Simulation summary

When tetragonal AgCuTlInSe4 [#82] is calculated with r2SCAN, the theoretical E_gap is 0.0 eV.